Calculated properties

reduced-density amorphous InGaZnO4 (ρ = 5.24 g cm⁻³), Ga atom (neighbours O at 1.80, 1.81, 1.87 and 1.94 Å; nearest metal Zn at 2.84 Å), sample 1, generated by quenching, no defect introduced
functional: LAK ΔSCF on r2SCAN geometries
remark: not checked against measurements; a learned potential made the glass
Ga 2p chemical shift in binding energy, referenced to the average of all Ga sites in the defect-free film: 0.22 eV

amorphous mixed oxide of indium, gallium and zinc in the atomic proportions 1:1:4, Ga atom (neighbours O at 1.86, 1.86 and 1.87 Å; H at 1.53 Å; nearest metal Zn at 2.88 Å; 1.53 Å from the defect) at interstitial H (charge -1; as H on metal; nearest metals Ga at 1.5 Å, Ga at 2.3 Å, Zn at 2.5 Å, Zn at 3.0 Å and Ga at 3.1 Å)
functional: r2SCAN ΔSCF
remark: not checked against measurements; a learned potential made the glass; usually not the lowest form at this charge; without the cell's charged background, about 0.2 eV higher per unit of positive charge
Ga 2p chemical shift in binding energy, referenced to the average of all Ga sites in the defect-free film: -0.35 eV

amorphous In-Ga-Zn oxide (In:Ga:Zn = 5:1:3), Ga atom (neighbours O at 1.81, 1.83, 1.83 and 1.92 Å; nearest metal Zn at 3.24 Å; 2.41 Å from the defect) at interstitial H (charge +1; as a hydroxyl; nearest metals Zn at 2.2 Å, Ga at 2.4 Å, In at 2.5 Å, In at 2.8 Å and In at 2.9 Å)
functional: r2SCAN ΔSCF
remark: not checked against measurements; a learned potential made the glass; without the cell's charged background, about 0.2 eV higher per unit of positive charge
Ga 2p chemical shift in binding energy, referenced to the average of all Ga sites in the defect-free film: -0.08 eV

hexagonal gallium mononitride, point defect Sn_Ga, charge +1, atom: Ga with 4 N at 1.93 to 1.97 Å, 3.2 Å from the defect
functional: HSE06 ΔSCF on r2SCAN geometries
remark: such values missed their lab check, which had only other elements
E_B(Ga 2p) − E_B(Ga 2p, perfect crystal): 0.46 eV

amorphous Al2O3 on amorphous InGaZnO4, Ga atom (bonded to 4 O at 1.88 to 2.15 Å and 1 N at 2.04 Å; bonded to the added N; 1.1 Å into the amorphous InGaZnO4 from the interface) at an O vacancy with added N (charge +1; 0.1 Å into the amorphous InGaZnO4 from the interface) in a stack
functional: r2SCAN ΔSCF on HSE06 geometries
remark: atoms' shifts narrowly missed their lab check; one small model of the interface; includes a wider rearrangement of the stack
change in the same atom's Ga 2p binding energy on introducing the defect: 0.18 eV

amorphous mixed oxide of indium, gallium and zinc in the atomic proportions 4:2:3, Ga atom (neighbours O at 1.80, 1.83, 1.87 and 1.91 Å; nearest metal In at 2.93 Å), sample 6, generated by quenching, no defect introduced
functional: LAK ΔSCF on r2SCAN geometries
remark: not checked against measurements; a learned potential made the glass
Ga 2p chemical shift in binding energy, referenced to the average of all Ga sites in the defect-free film: 0.11 eV

amorphous In-Ga-Zn oxide (In:Ga:Zn = 3:1:2), Ga atom (neighbours O at 1.83, 1.84, 1.84 and 1.91 Å; nearest metal Zn at 3.03 Å; 2.52 Å from the defect) at interstitial H (charge +1; as a hydroxyl; nearest metals Zn at 2.2 Å, Ga at 2.5 Å, Ga at 2.8 Å, Zn at 2.8 Å and In at 3.0 Å)
functional: LAK ΔSCF on r2SCAN geometries
remark: not checked against measurements; a learned potential made the glass; without the cell's charged background, about 0.2 eV higher per unit of positive charge
Ga 2p chemical shift in binding energy, referenced to the average of all Ga sites in the defect-free film: 0.22 eV

amorphous In-Ga oxide (In:Ga = 1:5), Ga atom (neighbours O at 1.83, 1.84, 1.88 and 1.91 Å; nearest metal Ga at 2.83 Å; 2.77 Å from the defect) at interstitial H (charge +1; as a hydroxyl; nearest metals Ga at 2.4 Å, Ga at 2.5 Å, In at 2.5 Å, Ga at 2.8 Å and Ga at 2.9 Å)
functional: HSE06 ΔSCF on r2SCAN geometries
remark: not checked against measurements; a learned potential made the glass; without the cell's charged background, about 0.2 eV higher per unit of positive charge
Ga 2p chemical shift in binding energy, referenced to the average of all Ga sites in the defect-free film: 0.10 eV

amorphous In-Ga-Zn oxide (In:Ga:Zn = 1:2:1), Ga atom (neighbours O at 1.83, 1.83, 1.84 and 1.89 Å; nearest metal Ga at 2.83 Å), defect-free, quenched sample 2
functional: LAK ΔSCF on r2SCAN geometries
remark: not checked against measurements; a learned potential made the glass
Ga 2p chemical shift in binding energy, referenced to the average of all Ga sites in the defect-free film: 0.07 eV

zinc-blende gallium monoarsenide (#216), point defect Cu_i, charge +1, atom: Ga with 4 As at 2.44 to 2.50 Å and 1 Cu at 2.87 Å, 2.9 Å from the defect
functional: HSE06 ΔSCF on r2SCAN geometries
remark: such values missed their lab check, which had only other elements; one k-point can split like atoms by about 0.3 eV
E_B(Ga 2p) − E_B(Ga 2p, perfect crystal): 0.30 eV

amorphous mixed oxide of indium, gallium and zinc in the atomic proportions 2:1:2, Ga atom (neighbours O at 1.84, 1.87 and 1.87 Å; H at 1.57 Å; nearest metal In at 3.01 Å; 1.57 Å from the defect) at an O vacancy holding one H (charge +1; as H on metal; the missing O was bonded to 2 Ga and 1 Zn; nearest metals Ga at 1.8 Å, Zn at 2.1 Å, Ga at 2.3 Å, Zn at 2.9 Å and In at 3.2 Å)
functional: LAK ΔSCF on r2SCAN geometries
remark: not checked against measurements; a learned potential made the glass; without the cell's charged background, about 0.2 eV higher per unit of positive charge
Ga 2p chemical shift in binding energy, referenced to the average of all Ga sites in the defect-free film: 0.11 eV

amorphous mixed oxide of indium, gallium and zinc in the atomic proportions 5:1:6, Ga atom (neighbours O at 1.86, 1.91, 1.94, 1.95 and 2.14 Å; nearest metal Zn at 2.89 Å), sample 2, generated by quenching, no defect introduced
functional: LAK ΔSCF on r2SCAN geometries
remark: not checked against measurements; a learned potential made the glass
Ga 2p chemical shift in binding energy, referenced to the average of all Ga sites in the defect-free film: 0.11 eV

amorphous indium gallium oxide with an atomic In:Ga ratio of 1:1, Ga atom (neighbours O at 1.80, 1.86 and 1.89 Å; H at 1.62 Å; nearest metal Ga at 2.83 Å; 1.62 Å from the defect) at an O vacancy holding one H (charge -1; as H on metal; the missing O was bonded to 1 In and 2 Ga; nearest metals Ga at 1.9 Å, Ga at 2.0 Å, In at 2.2 Å, In at 3.1 Å and Ga at 3.2 Å)
functional: HSE06 ΔSCF on r2SCAN geometries
remark: not checked against measurements; a learned potential made the glass; it may ionize in a larger cell; metals trap two of the electrons, and in HSE06 such forms are almost never as stable as charge +1; without the cell's charged background, about 0.2 eV higher per unit of positive charge
Ga 2p chemical shift in binding energy, referenced to the average of all Ga sites in the defect-free film: -0.12 eV

coherently strained Al0.25Ga0.75N on GaN(0001), Ga atom (bonded to 4 N at 1.95 to 1.96 Å; 3.4 Å from the defect's centre; 4.2 Å into the Al0.25Ga0.75N from the interface at the Ga face (0001) of GaN) at interstitial H (charge +1; 5.4 Å into the Al0.25Ga0.75N from the interface at the Ga face (0001) of GaN) in a stack
functional: PBEsol ΔSCF on HSE06 geometries
remark: atoms' shifts narrowly missed their lab check; one small model of the interface; the alloy is an ordered stand-in
change in the same atom's Ga 2p binding energy on introducing the defect: 0.32 eV
initial-state part of the defect-induced Ga 2p BE shift (same atom, with vs. without the defect): 0.32 eV
final-state contribution to the Ga 2p core-level shift relative to the same atom without the defect: 0.00 eV

amorphous gallium zinc oxide with an atomic Ga:Zn ratio of 5:1, Ga atom (with a share of the trapped electrons; neighbours O at 1.90, 1.92 and 1.99 Å; nearest metal Ga at 2.48 Å; 3.2 Å from the defect) at interstitial H (charge -1; as a hydroxyl; nearest metals Ga at 2.6 Å, Zn at 2.7 Å, Ga at 3.1 Å, Ga at 3.2 Å and Ga at 3.3 Å)
functional: HSE06 ΔSCF on r2SCAN geometries
remark: not checked against measurements; a learned potential made the glass; metals trap two of the electrons, and in HSE06 such forms are almost never as stable as charge +1; includes a lasting rearrangement of the glass; without the cell's charged background, about 0.2 eV higher per unit of positive charge
Ga 2p chemical shift in binding energy, referenced to the average of all Ga sites in the defect-free film: -0.31 eV

amorphous mixed oxide of indium, gallium and zinc in the atomic proportions 1:3:2, Ga atom (with a share of the trapped electrons; neighbours O at 1.84, 1.85 and 1.89 Å; nearest metal Ga at 2.87 Å; 1.67 Å from the defect) at an O vacancy (charge 0; the missing O was bonded to 2 Ga and 1 Zn; nearest metals Ga at 1.6 Å, Ga at 1.7 Å, Zn at 1.8 Å, Ga at 3.7 Å and Zn at 3.9 Å)
functional: r2SCAN ΔSCF
remark: not checked against measurements; a learned potential made the glass
Ga 2p chemical shift in binding energy, referenced to the average of all Ga sites in the defect-free film: -0.32 eV

monoclinic gallium sesquioxide, point defect Ga_i, charge +3, on the Ga site with 6 O at 1.94 to 2.08 Å, atom: Ga with 4 O at 1.81 to 1.89 Å and 1 Ga at 2.58 Å, part of the defect
functional: HSE06 ΔSCF on r2SCAN geometries
remark: such values missed their lab check, which had only other elements
Ga 2p core-level shift with respect to the site-averaged pristine bulk value: 1.62 eV

amorphous indium gallium oxide with an atomic In:Ga ratio of 1:2, Ga atom (neighbours O at 1.86, 1.87, 1.88 and 1.89 Å; nearest metal Ga at 2.91 Å; 2.47 Å from the defect) at interstitial H (charge +1; as a hydroxyl; nearest metals Ga at 2.5 Å, In at 2.6 Å, In at 2.6 Å, In at 2.9 Å and In at 2.9 Å)
functional: LAK ΔSCF on r2SCAN geometries
remark: not checked against measurements; a learned potential made the glass; includes a lasting rearrangement of the glass; without the cell's charged background, about 0.2 eV higher per unit of positive charge
Ga 2p chemical shift in binding energy, referenced to the average of all Ga sites in the defect-free film: 0.40 eV

wurtzite zinc monoxide, Mg_Zn–Ga_Zn complex, charge +1, atom: Ga with 4 O at 1.87 to 1.88 Å, part of the defect
functional: PBEsol ΔSCF on r2SCAN geometries
remark: such values missed their lab check, which had only other elements
Ga 2p core-level binding energy shift relative to substitutional Ga on the Zn site in charge state +1: 0.01 eV

amorphous indium gallium oxide with an atomic In:Ga ratio of 3:1, Ga atom (neighbours O at 1.80, 1.83, 1.86 and 2.10 Å; nearest metal In at 2.92 Å; 3.09 Å from the defect) at an O vacancy (charge +2; the missing O was bonded to 2 In and 1 Ga; nearest metals In at 2.5 Å, In at 2.6 Å, Ga at 2.9 Å, Ga at 3.1 Å and In at 3.5 Å)
functional: r2SCAN ΔSCF
remark: not checked against measurements; a learned potential made the glass; without the cell's charged background, about 0.2 eV higher per unit of positive charge
Ga 2p chemical shift in binding energy, referenced to the average of all Ga sites in the defect-free film: 0.29 eV

amorphous gallium zinc oxide with an atomic Ga:Zn ratio of 1:1, Ga atom (neighbours O at 1.77, 1.80 and 1.81 Å; nearest metal Zn at 2.93 Å; 2.48 Å from the defect) at an O vacancy (charge +2; the missing O was bonded to 1 Ga and 3 Zn; nearest metals Ga at 2.5 Å, Zn at 2.6 Å, Zn at 2.7 Å, Zn at 2.8 Å and Ga at 3.6 Å)
functional: HSE06 ΔSCF on r2SCAN geometries
remark: not checked against measurements; a learned potential made the glass; includes a lasting rearrangement of the glass; without the cell's charged background, about 0.2 eV higher per unit of positive charge
Ga 2p chemical shift in binding energy, referenced to the average of all Ga sites in the defect-free film: 1.11 eV

amorphous In-Ga-Zn oxide (In:Ga:Zn = 1:4:1), Ga atom (neighbours O at 1.80, 1.81, 1.86 and 1.93 Å; nearest metal Ga at 2.98 Å), defect-free, quenched sample 2
functional: HSE06 ΔSCF on r2SCAN geometries
remark: not checked against measurements; a learned potential made the glass
Ga 2p chemical shift in binding energy, referenced to the average of all Ga sites in the defect-free film: 0.02 eV

amorphous mixed oxide of indium, gallium and zinc in the atomic proportions 2:1:1, metal with a share of the trapped electrons at an O vacancy (charge 0)
functional: r2SCAN ΔSCF
remark: not checked against measurements; a learned potential made the glass; some sites may ionize in a larger cell
mean Ga 2p core-level binding-energy shift over 16 Ga sites (relative to the Ga mean in the defect-free film): -0.27 eV
minimum Ga 2p core-level shift (CLS) across 16 Ga sites, referenced to the mean Ga binding energy in the defect-free film: -0.57 eV
Ga 2p core-level shift (CLS) from the mean Ga 2p BE of the defect-free film, maximum across the 16 sites that are Ga: 0.07 eV
site-to-site variation (1σ) in the Ga 2p core-level shift across the 16 sites where the atom in question is Ga: 0.19 eV
mean Zn 2p core-level binding-energy shift over 5 Zn sites (relative to the Zn mean in the defect-free film): 0.22 eV
minimum Zn 2p core-level shift (CLS) across 5 Zn sites, referenced to the mean Zn binding energy in the defect-free film: -0.11 eV

Al2O3/Al0.25Ga0.75N(0001), Ga atom (bonded to 4 N at 1.95 to 1.96 Å; 6.0 Å into the Al0.25Ga0.75N from the interface at the Ga face (0001) of Al0.25Ga0.75N) in a stack
functional: r2SCAN ΔSCF on HSE06 geometries
remark: atoms' shifts narrowly missed their lab check; one small model of the interface; the glass has partly ordered
core-level shift (CLS) of Ga 2p from its mean binding energy at interior sites of the Al0.25Ga0.75N: 0.00 eV